Computed values

* PdPt₂TeS₅ (Cm): LAK (remark: doubtful: it includes the strain energy of another functional's geometry) ΔE_mix vs. Cm Pt₃TeS₅ and Cm Pd₃TeS₅ -13.48 meV atom⁻¹